Simulation summary

Formula & System & Theory & Remark & Quadrupole coupling C_Q of ¹⁷O [MHz] & Field-gradient asymmetry η \\
\hline
InGaZnO$_{4}$ (amorphous) & O atom (neighbours Ga at 1.84 Å (which has 4 O), Zn at 1.86 Å (4 O), In at 2.21 Å (6 O); 2.34 Å from the defect) at an O vacancy holding one H (charge +1; as H on metal; the missing O was bonded to 1 In and 2 Ga; nearest metals Ga at 1.9 Å, Ga at 2.1 Å, In at 2.3 Å, Zn at 2.8 Å and Zn at 3.1 Å) & r²SCAN & such values missed their lab check; a learned potential made the glass; includes a lasting rearrangement of the glass & 4.69 & 0.18 \\
Ga$_{2}$O$_{3}$ (amorphous) & O atom (bonded to 4 Ga at 1.89 to 2.24 Å), non-defective cell, melt-quench realization 4 & r²SCAN & such values missed their lab check; a learned potential made the glass & 2.67 & 0.40 \\